compound	space group	theory	result
SnGeO	P21/m	r2SCAN+rVV10	density 6.08 g/cm³; energy above competing phases 63 meV/atom; cohesive energy 4.37 eV/atom; states at Fermi level 0.02 per eV per atom
WC-type vanadium nitride	-	PBEsol+DMFT at 600 K	magnetic ions' share of the states at the poorer edge of the gap by DMFT, taken as 0 if there is no gap or a wide band sets it 0.00 %
Sr3LaTa3Nb6Te3O36	P-3m1	DFT (r2SCAN)	formation energy -2.54 eV per atom
Pt2GaSe5F	Pm	r2SCAN+rVV10	computed band gap 0.62 eV